Simulation summary

Task: estimate the r²SCAN result for BiPbZr₂₀Sb₁₂N₂ (space group #157).
Answer: magnetic moment 0.00 μB per atom

Task: estimate the r²SCAN result for Al₂Cd₂Hf₈N₅ (space group #156).
Answer: magnetic moment 0.00 μB per atom

Task: estimate the r²SCAN result for Ni26Pt5AuGe29Si2B (space group Pm).
Answer: magnetic moment 0.00 μB per atom

Task: estimate the r²SCAN result for CdI2-type cobalt dioxide (remark: the magnetic order is undecided).
Answer: magnetic moment 0.00 μB per atom

Task: estimate the HSE06+D3 result for In₂CaTe₂Se₂ (space group #166).
Answer: magnetic moment 0.00 μB per atom

Q: What does HSE give for GaTm₂SiSe₄ (space group #164) (remark: 4f moments left out)?
A: The magnetic moment is 0.00 μB per atom.

Task: estimate the r²SCAN result for ZnMg₂O₃ (space group #164).
Answer: magnetic moment 0.00 μB per atom

Task: estimate the r2SCAN+rVV10 result for calcium orthotellurate (Ca₃TeO₆) (space group #148).
Answer: magnetic moment 0.00 μB per atom